Simulation summary

Within HSEsol, monoclinic InGaAlSbP₄ in Pm is found to have a density of states within about 0.4 eV of the Fermi level of 0.090 states/eV per atom.
cubic GaP₂ in Pa3̄ was studied in HSE06 (remark: doubtful), where its density of states within about 0.4 eV of the Fermi level equals 0.347 states/eV per atom.